Simulation summary

Ba1 Cu2 O3 [Cmmm], neutral copper self-interstitial, 36-atom supercell, referenced to the pure elements / r2SCAN+D4 / formation enthalpy 0.87 eV
Cl2 Ni1 [P63mc], sulfur dopant on a chlorine site (site 2 of 2), 1 in every 16 substituted / r2SCAN+rVV10 / substitution energy 2.07 eV
K4BeP2 [R-3m], Ge substituting for P, 1 in 14 / r2SCAN / calculated largest energy gap near the Fermi level 0.887 eV / calculated energy separation between the highest filled and lowest empty states 0.000 eV
Al3 Ni1 Ti2 [P63/mmc], (10-10) surface plane, slab thickness = 4.4 Å / HSE12s / calculated electronic band gap 0.00 eV
Br2 Li4 O1 [I4/mmm], magnesium dopant on a lithium site (10-fold site), 1 in every 36 substituted / r2SCAN / total spin moment per cell 1 μ_B / max. atomic spin moment m_s 0.074 μ_B
Cu2 Pd1 Y3 [P4/mmm], (110) surface plane, slab thickness = 9.7 Å / HISS / work function Φ 3.19 eV
VMo4 [C2/m], (001) surface, 10.7 Å film / LDA / work function Φ 4.15 eV
Ru2Cu3Pt5Al4 [Amm2] / PBEsol / aggregate compressional wave velocity V_P 4.566 km s⁻¹ / transverse elastic wave velocity in the polycrystal 2.033 km s⁻¹ / Debye temperature from elastic constants 283.8 K
RbCdInI4Br2 [C2] / PBEsol / transverse elastic wave velocity in the polycrystal 0.957 km s⁻¹ / Debye temperature from elastic constants 92.68 K
CrB-type YSi / r2SCAN / DOS within ~0.2 eV of E_F 0.479 states/eV per atom / mean Fermi speed 4.640 10⁵ m/s
Sr2ZnSb2 [Cmc21], (100) surface, 6.9 Å film / PBEsol / electron affinity 3.41 eV
C1 P3 S4 Y8 [R-3m], boron dopant on a sulfur site (site 1 of 2), 1 in every 8 substituted / r2SCAN / DOS within ~0.4 eV of E_F 0.212 states/eV per atom
Cu3 Pd4 V1 [Pmma], neutral vanadium-on-palladium antisite (site 1 of 2), 32-site supercell / PBEsol / DOS within ~0.4 eV of E_F 0.819 states/eV per atom / spin polarization P close to the Fermi level -1.28 % / total spin moment per cell 0.534 μ_B / max. atomic spin moment m_s 0.514 μ_B
Pt2In3 [P-3m1], Zr substituting for In (6-fold site), 1 in 18 / PBEsol (remark: doubtful) / substitution energy -0.72 eV
MnGa2O4 [Fd-3m] / r2SCAN (remark: not the ground state) / CBM effective mass 0.25 m_e
As3 La8 N1 P3 [R-3m], oxygen dopant on a phosphorus site, 1 in every 6 substituted / r2SCAN / a 8.466 Å / c 20.84 Å / average nearest-neighbor distance at the 6-coordinate dopant site 2.960 Å / volumetric strain based on volume per atom -1.942 %
ordered In0.25Ga0.25Al0.5N [C2/m] / r2SCAN / mean atomic volume 9.7 Å^3/atom
Ge1 Nb1 Sc1 [I4/mmm], (001) surface plane, slab thickness = 14.8 Å / HSE12 / DOS within ~0.2 eV of E_F 0.516 states/eV per atom
Co1 Rh4 [C2/m] / PBEsol / a 8.744 Å / b-axis lattice constant 2.650 Å / c 6.455 Å / mass density 12.06 g/cc / average nearest-neighbor distance 2.598 Å / conventional unit cell angle β 120.0 deg
Bi2Ge3O9 [P63/m], Si substituting for O (next to 1 Ge), 1 in 18 / OFR2 / calculated largest energy gap near the Fermi level 1.440 eV / calculated energy separation between the highest filled and lowest empty states 1.440 eV
Al1 In2 N3 [P3m1], carbon dopant on a nitrogen site (site 2 of 6), 1 in every 18 substituted / LDA (remark: doubtful: it includes the strain energy of another functional's geometry) / substitution energy 3.67 eV
ordered AgTe0.5SSe0.5 [Cc], bismuth dopant on a tellurium site, 1 in every 8 substituted / PET-MAD-S 1.6 (machine-learned potential) / substitution energy -0.67 eV
Sr6MgAg [I4/mmm], (100) surface, 5.7 Å film / BLYP (remark: doubtful: it includes the strain energy of another functional's geometry) / surface energy 0.39 J m⁻²
Nb1 Ti2 Zn3 [P4/mmm], (110) surface plane, slab thickness = 4.0 Å / r2SCAN+D3(BJ) / work function Φ 3.94 eV
Sc3Ru2Ni [P4/mmm], (110) surface, 4.5 Å film / WC / work function Φ 3.60 eV
YNbSn [P4/nmm] / r2SCAN / mean atomic volume 24.0 Å^3/atom
TeSe2 [C2] / HSE06+D3(BJ) / calculated largest energy gap near the Fermi level 1.034 eV / calculated energy separation between the highest filled and lowest empty states 1.034 eV
Fe3 N2 [Pnma], (001) surface plane, slab thickness = 22.0 Å / MGGAC / work function Φ 4.60 eV
scheelite-type HfGeO4, arsenic dopant on an oxygen site, 1 in every 16 substituted / HSE06 / c 11.12 Å / mean distance between the dopant and the closest atom 2.152 Å / volumetric strain based on volume per atom 11.83 %
Ag2 Ga1 Sn1 Sr1 [Imm2], (010) surface plane, slab thickness = 6.7 Å / PET-OMAD-S (machine-learned potential) / surface energy 0.79 J m⁻²
marcasite FeS2 / HSE06 / calculated minimum direct band gap 2.790 eV
Ni2 Ti1 [P63/mmc], (10-10) surface plane, slab thickness = 12.2 Å / HSE06 / calculated electronic band gap 0.00 eV